{"compound": "gas-phase abstraction Ru(cod)(CO)3 + NH2 → Ru(cyclo[CH2CH2CHCHCH2CHCHCH])(CO)3 + NH3", "system": "cod: 1,5-cyclooctadiene", "method": "ωB97X-D3(BJ)", "reaction entropy at 298 K and 1 bar [J/(mol K)]": 6.8, "zero-point contribution to the reaction enthalpy [kJ/mol]": 3.6}
{"compound": "gas-phase formation of Nb(HCOO)(CH3)3Cl and HCl from Nb(CH3)3Cl2 and HCOOH by protonolysis", "method": "ωB97X-D3(BJ)", "reaction entropy at 298 K and 1 bar [J/(mol K)]": -34.2, "zero-point contribution to the reaction enthalpy [kJ/mol]": -7.7}
{"compound": "the gas-phase protolysis Al(CH3)2Cl + HBr → Al(CH3)2Br + HCl", "method": "ωB97X-D3(BJ)", "reaction entropy at 298 K and 1 bar [J/(mol K)]": -1.4, "zero-point contribution to the reaction enthalpy [kJ/mol]": 1.0}
{"compound": "RhCl(PF3) + GeH4 → RhH(GeH3)Cl(PF3) (gas phase, oxidative addition)", "method": "ωB97X-D3(BJ)", "reaction entropy at 298 K and 1 bar [J/(mol K)]": -147.3, "zero-point contribution to the reaction enthalpy [kJ/mol]": 7.9}
{"compound": "bimolecular gas-phase abstraction step Cl + RhH(PF3)4 → Rh(PF3)4 + HCl", "method": "ωB97X-D3(BJ)", "reaction entropy at 298 K and 1 bar [J/(mol K)]": 40.7, "zero-point contribution to the reaction enthalpy [kJ/mol]": -4.8}
{"compound": "gas-phase formation of Ta(OH)3Br2 and HBr from Ta(OH)2Br3 and H2O by protonolysis", "method": "ωB97X-D3(BJ)", "reaction entropy at 298 K and 1 bar [J/(mol K)]": 8.2, "zero-point contribution to the reaction enthalpy [kJ/mol]": -6.7}
{"compound": "the gas-phase addition MoO2Br2 + HF → MoO(OH)Br2F", "method": "ωB97X-D3(BJ)", "reaction entropy at 298 K and 1 bar [J/(mol K)]": -134.2, "zero-point contribution to the reaction enthalpy [kJ/mol]": 8.4}
{"compound": "the gas-phase protolysis SiH2IN(CH3)2 + HI → SiHI2N(CH3)2 + H2", "method": "ωB97X-D3(BJ)", "reaction entropy at 298 K and 1 bar [J/(mol K)]": -22.8, "zero-point contribution to the reaction enthalpy [kJ/mol]": -6.9}
{"compound": "gas-phase ligand exchange MoCp2Cl2 + AlH3 → MoHCpCl2 + AlH2Cp", "method": "ωB97X-D3(BJ)", "reaction entropy at 298 K and 1 bar [J/(mol K)]": 63.8, "zero-point contribution to the reaction enthalpy [kJ/mol]": -1.7}
{"compound": "gas-phase reaction Mo(MeCp)(CO)2(NO) + SiH(OSiH3)3 → MoH(CO)2(NO) + Si(OSiH3)3(cyclo[C(CH3)CHCHCHCH])", "system": "second reactant: a molecular model of a hydride; surface modeled: silica", "method": "ωB97X-D3(BJ)", "reaction entropy at 298 K and 1 bar [J/(mol K)]": 19.4, "zero-point contribution to the reaction enthalpy [kJ/mol]": -10.5}
{"compound": "bimolecular gas-phase abstraction step Cl + Ga(C2H5)3 → Ga(C2H4)(C2H5)2 + HCl", "method": "ωB97X-D3(BJ)", "reaction entropy at 298 K and 1 bar [J/(mol K)]": 19.4, "zero-point contribution to the reaction enthalpy [kJ/mol]": -13.7}
{"compound": "protolysis of Rh(Me-amd)(CO)2 by N2H4 in the gas phase, giving Rh(NH2NH)(CO)2 and HMe-amd", "system": "HMe-amd: N,N'-dimethylacetamidine, Me-amd: N,N'-dimethylacetamidinate", "method": "ωB97X-D3(BJ)", "reaction entropy at 298 K and 1 bar [J/(mol K)]": 21.6, "zero-point contribution to the reaction enthalpy [kJ/mol]": 2.8}